Simulation summary

As on Al's site in α-Al2O3 in R-3c (net spin 0 μB at charge +2 and 1 μB at charge +1) was studied in HISS (remark: one charge is never the lowest (negative U); such barriers missed their lab check, and real ones can be far lower), where its Marcus barrier for electron capture in charge state +2 equals 0.64 eV, its classical hole-capture energy barrier from the crossing of the configuration-coordinate curves, initial charge +1 equals 1.18 eV and its non-radiative hole-capture barrier by Marcus theory, starting from charge state +1 equals 0.78 eV.

Within r²SCAN, the complex formed by Te at a substitutional site and an interstitial O atom in diamond cubic silicon (net spin 1 μB at charge +1 and 0 μB at charge 0) (remark: depends on the cell's size; such barriers missed their lab check, and real ones can be far lower) is found to have a Marcus barrier for electron capture in charge state +1 of 0.12 eV.